When HF-induced splitting of Si(OH)₂F-OSiH₃ (SiO₂ model cluster) at its Si–O bond under aqueous conditions (plus 4 explicit H2O, etchant conc. 1 M, proceeding associatively) is calculated with B3LYP-D4/C-PCM (remark: this method missed its lab check), the Gibbs free energy increase at 25 °C between the two points that define the ωB97M-V barrier is 48.4 kJ/mol.
When SrO in the rock-salt structure with Ba occupying 2 of the 16 Sr sites in the cell (one quasi-random cell, stress-free, space group Fmmm, pseudocubic axes a ≤ b ≤ c) is calculated with PBEsol on r²SCAN+rVV10 geometries (remark: not checked against measurements), the mean Born effective charge Z*_aa of O is -2.49 e, the ⟨Z*_bb⟩ of O is -2.49 e and the average c-axis Born charge of oxygen is -2.49 e.
We ran r²SCAN with semicore states on an O atom (bonded to 1 Ga and 3 Zn at 1.91 to 2.21 Å) in amorphous Ga-Zn mixed oxide with a molar Ga-to-Zn ratio of 1:2 (pristine, quenched model 5) (remark: such values missed their lab check; a learned potential made the glass) and found that its C_Q(¹⁷O) is 3.39 MHz.
When Va_{Ge}–S_{Ge} in diamond-cubic germanium (space group No. 227) (defect charge 0, lattice constants taken from experiment) is calculated with r²SCAN (remark: the ground state's spin is unsure), the net atomic charge from Bader analysis for one Ge atom 5.0 Å from the center of the defect is -0.02 e and the net atomic charge from Bader analysis for one Ge atom 5.9 Å from the center of the defect is -0.01 e.
We ran r²SCAN on Va_{O}–N_{O} in beta-gallium oxide (O sites: CN = 4 to Ga, d_avg = 2.01 Å, and CN = 3 to Ga, d_avg = 1.87 Å, M = 1 μB (q = 0), 0 μB (q = -1), metastable at q = 0) (remark: one charge is never the lowest (negative U); this method missed its lab check) and found that its (0/−) level relative to the valence band maximum is 1.44 eV and its (0/−) level's depth below the conduction band minimum is 1.58 eV.
When Cuᵢ–Sr_{Hf} in m-hafnium oxide (charge 0, spin 1/2, about C1 symmetry, nucleus: Hf with 7 O at 2.04 to 2.24 Å and 1 Cu at 2.55 Å, 2.55 Å from the atom with the most spin) is calculated with HSE (remark: hardly checked against measurements for such a metal; the isotropic part lacks core polarization), the hafnium-177 hyperfine interaction tensor eigenvalue closest to zero is -5.25 MHz, the principal component of A(¹⁷⁷Hf) with the second-largest magnitude is -5.56 MHz and the ¹⁷⁷Hf HFC principal value A_ii (greatest in magnitude) is -6.27 MHz.
When a freestanding 1.84-nm-thick (100)-oriented thin film of NbP (niobium phosphide) (space group No. 109) (11-atomic-layer film with current flowing along [001] at 300 K) is calculated with PBEsol + non-self-consistent spin-orbit coupling on rescaled r²SCAN geometries (remark: not checked against measurements; functionals differ widely on its moments; very sensitive to the Fermi level), the Sharvin conductance per unit width is 1.44 G₀/nm, the ballistic conductance per unit area is 0.0612 ×10¹⁵ S/m², the ballistic conductance per unit area relative to bulk is 2.45 and the fraction of bulk conductivity at the same constant scattering time is 1.19.
When an O atom (bonded to 1 In and 2 Zn; 3.99 Å from the defect) at interstitial H (charge +1; as a hydroxyl; nearest metals Zn at 2.2 Å, In at 2.5 Å, Zn at 2.5 Å, In at 2.5 Å and In at 2.6 Å) in amorphous In-Ga-Zn-O (In:Ga:Zn = 5:1:6) is calculated with LAK on r²SCAN geometries (remark: such values missed their lab check; a learned potential made the glass), the C_Q(¹⁷O) is -3.23 MHz.
When interstitial H in the core of the full 60° dislocation of Si (silicon) (space group No. 227) (Burgers vector 1/2⟨110⟩, line along ⟨110⟩, glide plane (111), core structure: glide set, with a 5/7 ring and its core atoms paired along the line, one defect per 15.4 Å of line) is calculated with r²SCAN (remark: this method missed its lab check), the defect–dislocation interaction energy at defect charge q = +1, with attraction counted as positive is 0.67 eV and the defect–dislocation interaction energy at defect charge q = 0, with attraction counted as positive is 1.10 eV.
When Hᵢ–Va_{O} in theta-alumina (charge 0, spin 1/2, on the O site with 3 Al at a mean 1.79 Å, about Cs symmetry, nucleus: O with 4 Al at 1.80 to 2.01 Å, 3.43 Å from the atom with the most spin, mean of 2 alike) is calculated with HSE (remark: this charge is never the stable one), the ¹⁷O principal hyperfine coupling constant (smallest in magnitude) is -10.6 MHz, the ¹⁷O principal hyperfine coupling constant (middle by magnitude) is -10.7 MHz, the largest-magnitude principal value of the ¹⁷O hyperfine tensor is -16.7 MHz and the core contribution to the ¹⁷O Fermi contact term is 1.33 MHz.
We ran r²SCAN on an In atom (neighbours O at 2.11, 2.20, 2.22, 2.25, 2.28 and 2.29 Å; nearest metal Ga at 3.28 Å; 6.25 Å from the defect) at an O vacancy with one H 4.3 Å away (charge 0; as H on metal; the missing O was bonded to 3 Ga; the metals nearest to the vacant site are Ga at 1.7 Å, Zn at 2.0 Å, In at 2.1 Å, Ga at 3.1 Å and Zn at 3.4 Å) in amorphous In-Ga-Zn-O (In:Ga:Zn = 1:4:1) (remark: not checked against measurements; a learned potential made the glass; this method's Ga and In couplings were 30 to 70% too small in two measured radicals; the isotropic part lacks core polarization; this form is never the stable one in HSE06) and found that its A_iso(¹¹⁵In) is 24.0 MHz, its ¹¹⁵In HFCC (smallest-magnitude principal component) is 23.6 MHz, its principal value of A(¹¹⁵In) with the second-largest magnitude is 24.0 MHz and its principal hyperfine parameter A_ii of ¹¹⁵In (largest in magnitude) is 24.3 MHz.
When near-interface H interstitial in SiO₂/Si(001) (z = 0.4 Å into a-SiO₂ (z = 0 at interface 1), nearest bonded atoms 1 O at q = +1 and 1 Si at q = -1) is calculated with TASK (remark: one site in one model; its rebonding leaves an atom further out short of a bond; the same calculation in HSE06 missed its lab check), the effective correlation energy U_eff at charge state 0 is 0.08 eV.